Relaxed structures from a DFT study of adsorbed atomic P on the (111) surface of Cu (Fm-3m); unreconstructed, with the B step (close-packed, with a triangular microfacet), on the vicinal (332) surface with terraces 11.7 Å wide, one P per 7.6 Å of step

They can include metastable forms, forms that only their symmetry keeps from distorting, and reference structures, such as a clean host or a free molecule. Many lattices were held, and may come from another functional.

A slab (81 Cu and 1 P atoms), relaxed in PBEsol with the first 39 atoms held:
82
Lattice="7.5721 0 0 0 11.8387 0 0 0 23.9" pbc="T T F"
Cu 1.262 7.534 5.503
Cu 3.786 7.534 5.503
Cu 6.31 7.534 5.503
Cu 0 9.686 5.884
Cu 2.524 9.686 5.884
Cu 5.048 9.686 5.884
Cu 1.262 0 6.264
Cu 3.786 0 6.264
Cu 6.31 0 6.264
Cu 0 2.152 6.645
Cu 2.524 2.152 6.645
Cu 5.048 2.152 6.645
Cu 1.262 4.305 7.025
Cu 3.786 4.305 7.025
Cu 6.31 4.305 7.025
Cu 0 6.457 7.406
Cu 2.524 6.457 7.406
Cu 5.048 6.457 7.406
Cu 1.262 8.61 7.786
Cu 3.786 8.61 7.786
Cu 6.31 8.61 7.786
Cu 0 10.762 8.167
Cu 2.524 10.762 8.167
Cu 5.048 10.762 8.167
Cu 1.262 1.076 8.547
Cu 3.786 1.076 8.547
Cu 6.31 1.076 8.547
Cu 0 3.229 8.928
Cu 2.524 3.229 8.928
Cu 5.048 3.229 8.928
Cu 1.262 5.381 9.308
Cu 3.786 5.381 9.308
Cu 6.31 5.381 9.308
Cu 0 7.534 9.689
Cu 2.524 7.534 9.689
Cu 5.048 7.534 9.689
Cu 1.262 9.686 10.069
Cu 3.786 9.686 10.069
Cu 6.31 9.686 10.069
Cu -0.001 0.001 10.439
Cu 2.525 0.001 10.439
Cu 5.048 0.002 10.433
Cu 1.262 2.157 10.806
Cu 3.791 2.153 10.811
Cu 6.305 2.153 10.811
Cu 0.001 4.313 11.186
Cu 2.523 4.313 11.186
Cu 5.048 4.309 11.185
Cu 1.262 6.465 11.599
Cu 3.786 6.45 11.579
Cu 6.31 6.45 11.579
Cu 2.527 8.597 11.963
Cu 5.048 8.6 11.963
Cu 7.569 8.597 11.963
Cu 1.262 10.755 12.33
Cu 3.787 10.757 12.324
Cu 6.309 10.757 12.324
Cu 0.002 1.078 12.696
Cu 2.522 1.078 12.696
Cu 5.048 1.061 12.72
Cu 1.262 3.244 13.057
Cu 3.788 3.245 13.051
Cu 6.308 3.245 13.051
Cu 0.002 5.439 13.501
Cu 2.522 5.439 13.501
Cu 5.048 5.425 13.491
Cu 3.799 7.534 13.862
Cu 6.298 7.534 13.862
Cu 1.262 7.559 13.92
Cu 2.588 9.661 14.239
Cu 5.048 9.687 14.206
Cu 7.508 9.661 14.239
Cu 1.262 0.07 14.636
Cu 3.787 11.836 14.617
Cu 6.309 11.836 14.617
Cu 2.532 2.165 14.94
Cu 7.564 2.165 14.94
Cu 5.048 2.135 14.952
Cu 3.791 4.258 15.248
Cu 6.305 4.258 15.248
Cu 1.262 4.267 15.256
P 1.262 10.119 15.929

A slab (81 Cu and 1 P atoms), relaxed in PBEsol with the first 39 atoms held:
82
Lattice="7.5721 0 0 0 11.8387 0 0 0 23.9" pbc="T T F"
Cu 1.262 7.534 5.503
Cu 3.786 7.534 5.503
Cu 6.31 7.534 5.503
Cu 0 9.686 5.884
Cu 2.524 9.686 5.884
Cu 5.048 9.686 5.884
Cu 1.262 0 6.264
Cu 3.786 0 6.264
Cu 6.31 0 6.264
Cu 0 2.152 6.645
Cu 2.524 2.152 6.645
Cu 5.048 2.152 6.645
Cu 1.262 4.305 7.025
Cu 3.786 4.305 7.025
Cu 6.31 4.305 7.025
Cu 0 6.457 7.406
Cu 2.524 6.457 7.406
Cu 5.048 6.457 7.406
Cu 1.262 8.61 7.786
Cu 3.786 8.61 7.786
Cu 6.31 8.61 7.786
Cu 0 10.762 8.167
Cu 2.524 10.762 8.167
Cu 5.048 10.762 8.167
Cu 1.262 1.076 8.547
Cu 3.786 1.076 8.547
Cu 6.31 1.076 8.547
Cu 0 3.229 8.928
Cu 2.524 3.229 8.928
Cu 5.048 3.229 8.928
Cu 1.262 5.381 9.308
Cu 3.786 5.381 9.308
Cu 6.31 5.381 9.308
Cu 0 7.534 9.689
Cu 2.524 7.534 9.689
Cu 5.048 7.534 9.689
Cu 1.262 9.686 10.069
Cu 3.786 9.686 10.069
Cu 6.31 9.686 10.069
Cu 0 -0.001 10.43
Cu 2.525 11.836 10.441
Cu 5.047 11.836 10.441
Cu 1.263 2.154 10.807
Cu 3.786 2.16 10.8
Cu 6.309 2.154 10.807
Cu 0 4.31 11.188
Cu 2.523 4.312 11.188
Cu 5.049 4.312 11.188
Cu 1.263 6.447 11.579
Cu 6.309 6.447 11.579
Cu 3.786 6.458 11.578
Cu 0 8.591 11.958
Cu 2.519 8.602 11.971
Cu 5.053 8.602 11.971
Cu 1.256 10.757 12.332
Cu 3.786 10.751 12.348
Cu 6.316 10.757 12.332
Cu 0 1.068 12.696
Cu 2.526 1.081 12.689
Cu 5.046 1.081 12.689
Cu 1.26 3.233 13.061
Cu 6.312 3.233 13.061
Cu 3.786 3.255 13.051
Cu 0 5.422 13.497
Cu 2.527 5.435 13.498
Cu 5.045 5.435 13.498
Cu 1.27 7.527 13.861
Cu 6.302 7.527 13.861
Cu 3.786 7.56 13.872
Cu 0 9.611 14.228
Cu 2.521 9.693 14.249
Cu 5.051 9.693 14.249
Cu 1.328 0.041 14.619
Cu 3.786 0.02 14.577
Cu 6.244 0.041 14.619
Cu 2.54 2.165 14.943
Cu 5.032 2.165 14.943
Cu 0 2.129 14.977
Cu 1.262 4.253 15.25
Cu 6.31 4.253 15.25
Cu 3.786 4.276 15.256
P 0 10.85 16.04

A slab (81 Cu and 1 P atoms), relaxed in PBEsol with the first 39 atoms held:
82
Lattice="7.5721 0 0 0 11.8387 0 0 0 23.9" pbc="T T F"
Cu 1.262 7.534 5.503
Cu 3.786 7.534 5.503
Cu 6.31 7.534 5.503
Cu 0 9.686 5.884
Cu 2.524 9.686 5.884
Cu 5.048 9.686 5.884
Cu 1.262 0 6.264
Cu 3.786 0 6.264
Cu 6.31 0 6.264
Cu 0 2.152 6.645
Cu 2.524 2.152 6.645
Cu 5.048 2.152 6.645
Cu 1.262 4.305 7.025
Cu 3.786 4.305 7.025
Cu 6.31 4.305 7.025
Cu 0 6.457 7.406
Cu 2.524 6.457 7.406
Cu 5.048 6.457 7.406
Cu 1.262 8.61 7.786
Cu 3.786 8.61 7.786
Cu 6.31 8.61 7.786
Cu 0 10.762 8.167
Cu 2.524 10.762 8.167
Cu 5.048 10.762 8.167
Cu 1.262 1.076 8.547
Cu 3.786 1.076 8.547
Cu 6.31 1.076 8.547
Cu 0 3.229 8.928
Cu 2.524 3.229 8.928
Cu 5.048 3.229 8.928
Cu 1.262 5.381 9.308
Cu 3.786 5.381 9.308
Cu 6.31 5.381 9.308
Cu 0 7.534 9.689
Cu 2.524 7.534 9.689
Cu 5.048 7.534 9.689
Cu 1.262 9.686 10.069
Cu 3.786 9.686 10.069
Cu 6.31 9.686 10.069
Cu 0 11.834 10.437
Cu 2.522 11.837 10.44
Cu 5.05 11.837 10.44
Cu 1.264 2.15 10.809
Cu 6.308 2.15 10.809
Cu 3.786 2.156 10.814
Cu 0 4.295 11.163
Cu 2.521 4.315 11.193
Cu 5.051 4.315 11.193
Cu 1.271 6.47 11.559
Cu 3.786 6.464 11.584
Cu 6.301 6.47 11.559
Cu 0 8.588 11.984
Cu 2.509 8.589 11.987
Cu 5.063 8.589 11.987
Cu 1.264 10.751 12.331
Cu 3.786 10.752 12.323
Cu 6.308 10.751 12.331
Cu 0 1.071 12.7
Cu 2.528 1.074 12.699
Cu 5.044 1.074 12.699
Cu 1.268 3.235 13.064
Cu 3.786 3.249 13.068
Cu 6.304 3.235 13.064
Cu 0 5.384 13.34
Cu 2.539 5.444 13.486
Cu 5.033 5.444 13.486
Cu 3.786 7.584 13.877
Cu 1.269 7.548 13.986
Cu 6.303 7.548 13.986
Cu 0 9.728 14.226
Cu 2.523 9.719 14.221
Cu 5.049 9.719 14.221
Cu 1.263 0.022 14.59
Cu 3.786 0.019 14.587
Cu 6.309 0.022 14.59
Cu 0 2.165 14.948
Cu 2.51 2.163 14.949
Cu 5.062 2.163 14.949
Cu 1.269 4.332 15.288
Cu 3.786 4.25 15.259
Cu 6.303 4.332 15.288
P 0 6.253 15.449

A slab (81 Cu and 1 P atoms), relaxed in PBEsol with the first 39 atoms held:
82
Lattice="7.5721 0 0 0 11.8387 0 0 0 23.9" pbc="T T F"
Cu 1.262 7.534 5.503
Cu 3.786 7.534 5.503
Cu 6.31 7.534 5.503
Cu 0 9.686 5.884
Cu 2.524 9.686 5.884
Cu 5.048 9.686 5.884
Cu 1.262 0 6.264
Cu 3.786 0 6.264
Cu 6.31 0 6.264
Cu 0 2.152 6.645
Cu 2.524 2.152 6.645
Cu 5.048 2.152 6.645
Cu 1.262 4.305 7.025
Cu 3.786 4.305 7.025
Cu 6.31 4.305 7.025
Cu 0 6.457 7.406
Cu 2.524 6.457 7.406
Cu 5.048 6.457 7.406
Cu 1.262 8.61 7.786
Cu 3.786 8.61 7.786
Cu 6.31 8.61 7.786
Cu 0 10.762 8.167
Cu 2.524 10.762 8.167
Cu 5.048 10.762 8.167
Cu 1.262 1.076 8.547
Cu 3.786 1.076 8.547
Cu 6.31 1.076 8.547
Cu 0 3.229 8.928
Cu 2.524 3.229 8.928
Cu 5.048 3.229 8.928
Cu 1.262 5.381 9.308
Cu 3.786 5.381 9.308
Cu 6.31 5.381 9.308
Cu 0 7.534 9.689
Cu 2.524 7.534 9.689
Cu 5.048 7.534 9.689
Cu 1.262 9.686 10.069
Cu 3.786 9.686 10.069
Cu 6.31 9.686 10.069
Cu 0.002 0.004 10.434
Cu 2.522 0.004 10.434
Cu 5.048 0.006 10.435
Cu 1.262 2.169 10.812
Cu 3.787 2.166 10.813
Cu 6.309 2.166 10.813
Cu 2.525 4.326 11.207
Cu 5.048 4.326 11.201
Cu 7.571 4.326 11.207
Cu 1.262 6.469 11.582
Cu 3.784 6.462 11.596
Cu 6.312 6.462 11.596
Cu 2.532 8.617 11.946
Cu 7.564 8.617 11.946
Cu 5.048 8.594 11.981
Cu 1.262 10.759 12.327
Cu 3.792 10.766 12.317
Cu 6.304 10.766 12.317
Cu 2.528 1.075 12.69
Cu 5.048 1.09 12.692
Cu 7.568 1.075 12.69
Cu 1.262 3.234 13.074
Cu 3.781 3.257 13.072
Cu 6.315 3.257 13.072
Cu 5.048 5.443 13.512
Cu 2.526 5.455 13.532
Cu 7.571 5.455 13.532
Cu 1.262 7.71 13.847
Cu 3.787 7.584 13.905
Cu 6.31 7.584 13.905
Cu 5.048 9.712 14.219
Cu 2.542 9.761 14.217
Cu 7.554 9.761 14.217
Cu 1.262 0.007 14.59
Cu 3.806 0.006 14.583
Cu 6.29 0.006 14.583
Cu 2.546 2.077 14.95
Cu 7.55 2.077 14.95
Cu 5.048 2.155 14.951
Cu 3.776 4.252 15.285
Cu 6.32 4.252 15.285
Cu 1.262 4.051 15.373
P 1.262 6.202 15.406

A slab (81 Cu and 1 P atoms), relaxed in PBEsol with the first 39 atoms held:
82
Lattice="7.5721 0 0 0 11.8387 0 0 0 23.9" pbc="T T F"
Cu 1.262 7.534 5.503
Cu 3.786 7.534 5.503
Cu 6.31 7.534 5.503
Cu 0 9.686 5.884
Cu 2.524 9.686 5.884
Cu 5.048 9.686 5.884
Cu 1.262 0 6.264
Cu 3.786 0 6.264
Cu 6.31 0 6.264
Cu 0 2.152 6.645
Cu 2.524 2.152 6.645
Cu 5.048 2.152 6.645
Cu 1.262 4.305 7.025
Cu 3.786 4.305 7.025
Cu 6.31 4.305 7.025
Cu 0 6.457 7.406
Cu 2.524 6.457 7.406
Cu 5.048 6.457 7.406
Cu 1.262 8.61 7.786
Cu 3.786 8.61 7.786
Cu 6.31 8.61 7.786
Cu 0 10.762 8.167
Cu 2.524 10.762 8.167
Cu 5.048 10.762 8.167
Cu 1.262 1.076 8.547
Cu 3.786 1.076 8.547
Cu 6.31 1.076 8.547
Cu 0 3.229 8.928
Cu 2.524 3.229 8.928
Cu 5.048 3.229 8.928
Cu 1.262 5.381 9.308
Cu 3.786 5.381 9.308
Cu 6.31 5.381 9.308
Cu 0 7.534 9.689
Cu 2.524 7.534 9.689
Cu 5.048 7.534 9.689
Cu 1.262 9.686 10.069
Cu 3.786 9.686 10.069
Cu 6.31 9.686 10.069
Cu 2.523 0.003 10.443
Cu 5.049 0.003 10.443
Cu 0 11.836 10.429
Cu 1.262 2.157 10.818
Cu 3.786 2.153 10.82
Cu 6.31 2.157 10.818
Cu 0 4.312 11.185
Cu 2.525 4.307 11.191
Cu 5.047 4.307 11.191
Cu 1.261 6.45 11.578
Cu 3.786 6.459 11.563
Cu 6.311 6.45 11.578
Cu 0 8.591 11.959
Cu 2.523 8.594 11.96
Cu 5.049 8.594 11.96
Cu 1.263 10.752 12.322
Cu 3.786 10.761 12.326
Cu 6.309 10.752 12.322
Cu 0 1.073 12.691
Cu 2.519 1.089 12.72
Cu 5.053 1.089 12.72
Cu 3.786 3.242 13.084
Cu 1.254 3.259 13.079
Cu 6.318 3.259 13.079
Cu 0 5.443 13.492
Cu 2.529 5.446 13.48
Cu 5.043 5.446 13.48
Cu 1.265 7.553 13.878
Cu 3.786 7.558 13.867
Cu 6.307 7.553 13.878
Cu 0 9.68 14.216
Cu 2.53 9.691 14.219
Cu 5.042 9.691 14.219
Cu 3.786 0.005 14.59
Cu 1.274 11.795 14.57
Cu 6.298 11.795 14.57
Cu 0 2.019 14.95
Cu 2.512 2.146 14.991
Cu 5.06 2.146 14.991
Cu 3.786 4.289 15.245
Cu 1.304 4.357 15.301
Cu 6.268 4.357 15.301
P 0 3.292 16.714

A slab (81 Cu and 1 P atoms), relaxed in PBEsol with the first 39 atoms held:
82
Lattice="7.5721 0 0 0 11.8387 0 0 0 23.9" pbc="T T F"
Cu 1.262 7.534 5.503
Cu 3.786 7.534 5.503
Cu 6.31 7.534 5.503
Cu 0 9.686 5.884
Cu 2.524 9.686 5.884
Cu 5.048 9.686 5.884
Cu 1.262 0 6.264
Cu 3.786 0 6.264
Cu 6.31 0 6.264
Cu 0 2.152 6.645
Cu 2.524 2.152 6.645
Cu 5.048 2.152 6.645
Cu 1.262 4.305 7.025
Cu 3.786 4.305 7.025
Cu 6.31 4.305 7.025
Cu 0 6.457 7.406
Cu 2.524 6.457 7.406
Cu 5.048 6.457 7.406
Cu 1.262 8.61 7.786
Cu 3.786 8.61 7.786
Cu 6.31 8.61 7.786
Cu 0 10.762 8.167
Cu 2.524 10.762 8.167
Cu 5.048 10.762 8.167
Cu 1.262 1.076 8.547
Cu 3.786 1.076 8.547
Cu 6.31 1.076 8.547
Cu 0 3.229 8.928
Cu 2.524 3.229 8.928
Cu 5.048 3.229 8.928
Cu 1.262 5.381 9.308
Cu 3.786 5.381 9.308
Cu 6.31 5.381 9.308
Cu 0 7.534 9.689
Cu 2.524 7.534 9.689
Cu 5.048 7.534 9.689
Cu 1.262 9.686 10.069
Cu 3.786 9.686 10.069
Cu 6.31 9.686 10.069
Cu 0.004 0.01 10.433
Cu 2.52 0.01 10.433
Cu 5.048 0.018 10.408
Cu 1.262 2.161 10.82
Cu 3.783 2.157 10.816
Cu 6.313 2.157 10.816
Cu 0.003 4.318 11.191
Cu 2.522 4.318 11.191
Cu 5.048 4.313 11.187
Cu 1.262 6.473 11.623
Cu 3.785 6.451 11.589
Cu 6.311 6.451 11.589
Cu 0.002 8.592 11.959
Cu 2.522 8.592 11.959
Cu 5.048 8.601 11.966
Cu 1.262 10.751 12.314
Cu 3.801 10.784 12.28
Cu 6.295 10.784 12.28
Cu 0.017 1.058 12.722
Cu 2.507 1.058 12.722
Cu 5.048 1.088 12.692
Cu 1.262 3.246 13.063
Cu 3.779 3.246 13.054
Cu 6.317 3.246 13.054
Cu 5.048 5.426 13.504
Cu 0.012 5.458 13.518
Cu 2.512 5.458 13.518
Cu 3.801 7.541 13.875
Cu 6.295 7.541 13.875
Cu 1.262 7.619 14.064
Cu 2.668 9.727 14.156
Cu 5.048 9.718 14.183
Cu 7.428 9.727 14.156
Cu 3.807 0.027 14.586
Cu 6.289 0.027 14.586
Cu 1.262 11.716 14.727
Cu 0.014 2.111 14.95
Cu 2.51 2.111 14.95
Cu 5.048 2.145 14.947
Cu 3.778 4.24 15.246
Cu 6.318 4.24 15.246
Cu 1.262 4.239 15.258
P 1.262 9.36 15.753
